DFT results

Q: What does r2SCAN+rVV10 give for a surface Si atom (bonded to H and 3 Si; 0.2 Å below the adsorbate-free surface's top heavy atom) beside reacted SiH4 (split into SiH3 (on Si) and H (on Si)) on pristine p(2×2)-reconstructed Si(100) with buckled dimers (adsorption density 0.85 nm⁻²) (remark: other products may be lower)?
A: The Si-H bond distance is 1.49 Å, the Si-Si bond length (min) is 2.36 Å and the upper end of the Si–Si bond-length range is 2.44 Å.

Task: estimate the r2SCAN+rVV10 result for a Si atom (bonded to 2 H, and to O of the surface) of intact adsorbed SiH2 on (101)-oriented α-cristobalite SiO2 with a single-silanol surface concentration of 4.9 × 10¹⁴ cm⁻² (adsorption density 0.61 nm⁻²) (remark: at best metastable, as a reacted form is lower).
Answer: Si-H bond distance 1.51 Å, Si–O(surf) bond length 1.97 Å and height along the surface normal, measured from the adsorbate-free slab's topmost heavy atom 1.0 Å